HSE06-D3(BJ)//r2SCAN+rVV10 predicts that the reaction C2H5S2* + H* → ethanedithiol at a full inhibitor layer of 1,2-ethanedithiol (bound by ethanedithiol + OH* → C2H5S2* + H2O; 3.3 per nm²) on a-HfO2 (6.7 OH/nm²) (surface cell area 1.19 nm²) (remark: r2SCAN+rVV10 missed its lab check on layers' densities and losses; one patch of a glass that a learned potential made) has a kinetic barrier of 0.94 eV, a reaction energy excluding product desorption of 0.72 eV, a reaction energy ΔE, products fully separated of 2.08 eV and a by-product desorption energy of 1.36 eV.
optB88-vdW//r2SCAN+rVV10 gives the reaction CCTBA → Co2(CO)5(C6H10)* + CO* (CCTBA = dicobalt hexacarbonyl tert-butylacetylene) at a full inhibitor layer of aniline (bound by aniline → C6H6N* + ½ H2; 4.5 per nm²), less one molecule per cell, on clean TiN (100) facet (surface cell area 1.78 nm²) (remark: not checked against measurements) a transition-state energy relative to the separated reactants of 0.36 eV, a reaction barrier from the adsorbed state of 1.44 eV, an ETS(inhibited) − ETS(uninhibited), each at its best site of 2.11 eV and a reaction energy to the adsorbed products, relative to the separated reactants of 0.34 eV.